Simulation summary

| formula | space group | case | theory | remark | lattice thermal conductivity along the b axis at 300 K from the Boltzmann transport equation in HSE06 with the atomic mass of one element changed [W m-1 K-1] | c-axis κ_L at 300 K (HSE06, phonon BTE, one element's mass modified) [W m-1 K-1] |
|---|---|---|---|---|---|---|
| Cu2HgGeTe2Se2 | C2 | temperature: 300, mass of: Hg, mass: 112.4 | Boltzmann equation in the hybrid HSE06, with Hg's mass set to 112.4 | k-mesh untested | 2.59 | 2.53 |
| orthorhombic VO | #59 | temperature: 300, mass of: O, mass: 40.0 | Boltzmann equation in the hybrid HSE06, with O's mass set to 40 | without scattering by spins | 65.29 | 56.87 |